B on Al's site next to Si on Al's site in wurtzite AlN (space group P63mc) (charge 0, spin 1/2, about C1 symmetry, nucleus: Al with 4 N at 1.88 to 1.95 Å, 3.21 Å from the atom with the most spin) was studied in r²SCAN on HSE06 geometries (remark: the isotropic part lacks core polarization), where its a_iso(²⁷Al) equals 92.3 MHz and its b(²⁷Al) = (A∥ − A_iso)/2 equals 3.14 MHz.
Within r²SCAN on HSE06 geometries, a niobium-on-aluminum substitution in alpha-Al2O3 (space group No. 167) (charge +1, spin 1/2, about C1 symmetry, nucleus: Al with 6 O at 1.84 to 1.99 Å, 3.54 Å from the atom with the most spin) (remark: the isotropic part lacks core polarization) is found to have an a_iso(²⁷Al) of 21.5 MHz and a b(²⁷Al) = (A∥ − A_iso)/2 of 1.61 MHz.